Calculated properties

crystal & space group & system & theory & remark & result \\
\hline
rutile TiO2 & P42/mnm & Au on Ti's site, in the growth that favours it most & r²SCAN with HSE06 band edges & further charges may be stable & formation energy at the VBM for charge state +1 1.68 eV; formation energy at the VBM for charge state 0 3.35 eV; formation energy at the VBM for charge state -1 4.99 eV; formation energy at the VBM for charge state -2 7.20 eV; formation energy at the VBM for charge state -3 9.64 eV \\
4H-SiC & #186 & Cl$_\text{C}$–Mg$_\text{Si}$ pair & hybrid DFT (HSE06) & shallow levels aren't counted & highest thermodynamically stable charge state 1 e; minimum stable charge -1 e \\
BaB2Se4 & Cc & Br on Se's site, site 4a at 0.1 0.22 0.53, in the growth that favours it most & r²SCAN+rVV10 with HSE06 band edges & - & formation energy at the VBM for charge state +1 0.13 eV; formation energy at the VBM for charge state 0 2.29 eV; formation energy at the VBM for charge state -1 5.05 eV \\
orthorhombic Bi$_{3}$TaO$_{7}$ & #20 & (010) slab, terminated by O (out of 4 O) over 2 Bi, 3 O (out of 4 O) and 2 O, from the bulk band edges & DFT (r2SCAN) & - & E$_{vac}$ − E$_{VBM}$ 5.09 eV \\